Calculated properties

formula & symmetry & system & functional & result \\
\hline
Al2Cu3Ti5 & P3m1 & point defect Vac_{Al}⁰ (site 1 of 2), 40-atom supercell & HSE06 & density of electronic states g(E) within roughly 0.4 eV on either side of the Fermi level 0.564 states/eV per atom \\
Cu2AgI4 & I-4 & point defect Vac_{Ag}⁰, 35-atom supercell & HSE06 & density of electronic states g(E) within roughly 0.4 eV on either side of the Fermi level 0.706 states/eV per atom \\
Ni8Pt3Fe & P2/m & point defect Vac_{Ni}⁰ (site 1 of 5), 24-atom supercell & r2SCAN & density of electronic states g(E) within roughly 0.4 eV on either side of the Fermi level 0.981 states/eV per atom; spin polarization near the Fermi level -66.41 %; total spin magnetic moment of the cell 20.88 Bohr magnetons; maximum atom-resolved spin moment 3.337 Bohr magnetons \\
Ti3GaC & R-3m & Ge substituting for Ga, 1 in 7 & PBEsol & density of electronic states g(E) within roughly 0.4 eV on either side of the Fermi level 0.685 states/eV per atom \\
Rh6SrGeAs3 & P-6m2 & point defect Sb_{As}, 1 of 9 replaced & r²SCAN+SOC & density of electronic states g(E) within roughly 0.4 eV on either side of the Fermi level 0.451 states/eV per atom \\
Zr5Te2S2 & C2/m & - & r2SCAN & density of electronic states g(E) within roughly 0.4 eV on either side of the Fermi level 0.599 states/eV per atom; formation energy referenced to the I4/m phases of Zr5Te4 and Zr5S4 -10.61 meV per atom \\
UOTe & P4/nmm & neutral O vacancy, 24-atom cell & PBEsol & density of electronic states g(E) within roughly 0.4 eV on either side of the Fermi level 1.791 states/eV per atom; spin polarization near the Fermi level 90.12 %; total spin magnetic moment of the cell 17.82 Bohr magnetons; maximum atom-resolved spin moment 1.726 Bohr magnetons \\
Mo3TaS4Te4 & Pm & - & HSE06 & density of electronic states g(E) within roughly 0.4 eV on either side of the Fermi level 0.231 states/eV per atom \\
Mo3V8Ti & P3m1 & point defect Ta_{Mo} (next to 3 Mo, 1 Ti and 12 V), 1 of 9 replaced & r²SCAN+SOC & density of electronic states g(E) within roughly 0.4 eV on either side of the Fermi level 0.751 states/eV per atom \\
InAu3Zr4 & P4/mmm & - & PBEsol & density of electronic states g(E) within roughly 0.4 eV on either side of the Fermi level 0.924 states/eV per atom \\
Ni2ZrSi3 & C2/m & point defect Zn_{Si} (5-fold site), 1 of 24 replaced & r2SCAN & density of electronic states g(E) within roughly 0.4 eV on either side of the Fermi level 0.384 states/eV per atom \\
1T-tantalum(IV) selenide & - & - & HSE06+D3(BJ) & density of electronic states g(E) within roughly 0.4 eV on either side of the Fermi level 0.384 states/eV per atom \\
Ba3Au2Ge4 & C2/m & - & OFR2 & density of electronic states g(E) within roughly 0.4 eV on either side of the Fermi level 0.496 states/eV per atom \\
MnRh6Ga & Pmmm & - & PBEsol & density of electronic states g(E) within roughly 0.4 eV on either side of the Fermi level 1.034 states/eV per atom; maximum atom-resolved spin moment 2.644 Bohr magnetons \\
In2Hf4BN & P-3m1 & - & SCAN+rVV10 & density of electronic states g(E) within roughly 0.4 eV on either side of the Fermi level 0.355 states/eV per atom \\
Cu6PtRh & P4/mmm & point defect Ni_{Rh}, 1 of 4 replaced & r2SCAN & density of electronic states g(E) within roughly 0.4 eV on either side of the Fermi level 0.641 states/eV per atom \\
Ti6NbZrSi8 & P2/m & point defect Vac_{Ti}⁰ (site 1 of 4), 32-atom supercell & r2SCAN & density of electronic states g(E) within roughly 0.4 eV on either side of the Fermi level 0.587 states/eV per atom \\
Ni5GaAs & P4/mmm & Co substituting for As, 1 in 4 & r2SCAN & density of electronic states g(E) within roughly 0.4 eV on either side of the Fermi level 0.694 states/eV per atom; spin polarization near the Fermi level -30.71 %; total spin magnetic moment of the cell 4.618 Bohr magnetons; maximum atom-resolved spin moment 2.171 Bohr magnetons \\
Ga4CoCa & Cmcm & - & HSE12s & density of electronic states g(E) within roughly 0.4 eV on either side of the Fermi level 0.379 states/eV per atom \\
Ga2In3Ba3 & P63/mmc & point defect Vac_{Ba}⁰ (18-fold site), 32-atom supercell & MS1 & density of electronic states g(E) within roughly 0.4 eV on either side of the Fermi level 0.543 states/eV per atom \\
CuLaMg4 & P-62m & - & r²SCAN+SOC & density of electronic states g(E) within roughly 0.4 eV on either side of the Fermi level 0.619 states/eV per atom \\
GaAgAu2Sc4 & R-3m & - & r2SCAN & density of electronic states g(E) within roughly 0.4 eV on either side of the Fermi level 0.730 states/eV per atom \\
BaNb7O9 & P4/mmm & Cd substituting for Nb (site 3 of 3), 14.3% Cd & LDA & density of electronic states g(E) within roughly 0.4 eV on either side of the Fermi level 0.340 states/eV per atom \\
Ru3PtPd2Si3 & Pm & - & HISS & density of electronic states g(E) within roughly 0.4 eV on either side of the Fermi level 0.399 states/eV per atom \\